Computed values

Silicon at the arsenic position (next to 3 Hf and 3 Mn) in MnHfAs2 (P-3m1, trigonal) (1-in-16 replacement) was studied in optPBE-vdW, where its density of states within about 0.4 eV of the Fermi level equals 0.462 states/eV per atom, its spin polarisation near the Fermi level equals -12.48 % and its largest spin moment on one atom equals 3.633 μB.

Gold at the cobalt position in MnCoPdNi (P4_2/mmc, tetragonal) (1-in-8 replacement) was studied in DFT (PBEsol), where its density of states within about 0.4 eV of the Fermi level equals 1.209 states/eV per atom, its spin polarisation near the Fermi level equals -5.11 %, its net spin moment of the cell equals 43.51 μB and its largest spin moment on one atom equals 3.288 μB.

Arsenic at the silicon position in Ta3Si2 (P4/mbm, tetragonal) (1-in-12 replacement) was studied in DFT (PBEsol), where its density of states within about 0.4 eV of the Fermi level equals 0.547 states/eV per atom.

Mg2Pt9Ga (P4/mmm, tetragonal) was studied in r2SCAN-L, where its density of states within about 0.4 eV of the Fermi level equals 0.737 states/eV per atom.

Within r2SCAN meta-GGA, MnFe7 (P4/mmm) (remark: doubtful: the cells may be in different spin or electronic states, so their differences needn't come from the stated change) is found to have a density of states within about 0.4 eV of the Fermi level of 0.630 states/eV per atom, a spin polarisation near the Fermi level of -13.93 % and a largest spin moment on one atom of 2.781 μB.

Within HSE06 hybrid DFT, Sc3CuAl2 (P4/mmm, tetragonal) is found to have a density of states within about 0.4 eV of the Fermi level of 0.442 states/eV per atom, a shear modulus (Hill average) of 52.59 GPa, a Young's modulus (Hill average) of 130.5 GPa, an elastic constant C11 of 134.0 GPa, an elastic constant C12 of 47.58 GPa and an elastic constant C13 of 69.90 GPa.

NbRhPtZn (I-4m2, tetragonal) was studied in r2SCAN meta-GGA, where its density of states within about 0.4 eV of the Fermi level equals 0.444 states/eV per atom.

CaRuFeSi2 (I-4m2, tetragonal) was studied in BLYP, where its density of states within about 0.4 eV of the Fermi level equals 0.737 states/eV per atom.

Within DFT (PBEsol), MgNi2O4 (Cmcm) is found to have a density of states within about 0.4 eV of the Fermi level of 0.461 states/eV per atom, a spin polarisation near the Fermi level of -2.98 % and a largest spin moment on one atom of 0.674 μB.

Within r2SCAN meta-GGA, aluminum at the gallium position in PdGa (P2_13, cubic) (1-in-16 replacement) is found to have a density of states within about 0.4 eV of the Fermi level of 0.275 states/eV per atom.

Au13Ag3 (Amm2, orthorhombic) was studied in optB88-vdW (remark: doubtful), where its density of states within about 0.4 eV of the Fermi level equals 0.269 states/eV per atom.

Within rev-vdW-DF2, zirconium at the hafnium position in Hf2Ge (I4/mcm, tetragonal) (1-in-16 replacement) is found to have a density of states within about 0.4 eV of the Fermi level of 0.455 states/eV per atom.

Within DFT (PBEsol), indium at the palladium position (4-fold site) in ZrPd6Si4 (P-6m2, hexagonal) (1-in-18 replacement) is found to have a density of states within about 0.4 eV of the Fermi level of 0.375 states/eV per atom.

Sn substituting for W in WAlO4 (Cmmm) (1 in 4) was studied in r2SCAN meta-GGA, where its density of states within about 0.4 eV of the Fermi level equals 0.006 states/eV per atom.

Ag substituting for Cu (10-fold site) in YHfCu4 (P4/mmm) (12.5% Ag) was studied in DFT (PBEsol), where its density of states within about 0.4 eV of the Fermi level equals 0.405 states/eV per atom.

Within SG4, a neutral vacant silicon site in TaSiTe (P4/nmm, tetragonal) (simulation box of 24 atoms) is found to have a density of states within about 0.4 eV of the Fermi level of 0.523 states/eV per atom.

Within SOGGA, copper at the nickel position (site 2 of 4) in Co3PdNi4 (R3m, rhombohedral) (with 25% copper) is found to have a density of states within about 0.4 eV of the Fermi level of 1.131 states/eV per atom, a spin polarisation near the Fermi level of -61.52 %, a net spin moment of the cell of 7.051 μB and a largest spin moment on one atom of 1.778 μB.

Scandium at the tantalum position (site 1 of 3) in Ti5Ta5W2 (C2/m, monoclinic) (1-in-15 replacement) was studied in HSE06 hybrid DFT, where its density of states within about 0.4 eV of the Fermi level equals 0.917 states/eV per atom.

Within DFT (PBEsol), a neutral vacant aluminum site in D019 trinickel aluminide (simulation box of 24 atoms) is found to have a density of states within about 0.4 eV of the Fermi level of 1.101 states/eV per atom, a spin polarisation near the Fermi level of -32.72 %, a net spin moment of the cell of 5.33 μB and a largest spin moment on one atom of 0.358 μB.

Within HSE06 hybrid DFT, gallium at the silicon position (6-fold site) in Sc3Si5 (P31m, trigonal) (1-in-15 replacement) is found to have a density of states within about 0.4 eV of the Fermi level of 0.278 states/eV per atom.

Within SCAN+rVV10, La9InAl2 (P4/mmm) is found to have a density of states within about 0.4 eV of the Fermi level of 1.135 states/eV per atom.

Yttrium at the uranium position in UCuSb (P6_3/mmc, hexagonal) (1-in-12 replacement) was studied in DFT-LDA, where its density of states within about 0.4 eV of the Fermi level equals 1.652 states/eV per atom, its spin polarisation near the Fermi level equals 25.69 %, its net spin moment of the cell equals 18.59 μB and its largest spin moment on one atom equals 1.888 μB.

Hafnium at the molybdenum position (site 1 of 2) in molybdenum mononitride (MoN) (P6_3/mmc, hexagonal) (1-in-36 replacement) was studied in HSE06 hybrid DFT, where its density of states within about 0.4 eV of the Fermi level equals 0.290 states/eV per atom.

Neutral antisite palladium on the platinum sublattice in PtPd (P-6m2, hexagonal) (simulation box of 36 atoms) was studied in rev-vdW-DF2, where its density of states within about 0.4 eV of the Fermi level equals 1.752 states/eV per atom.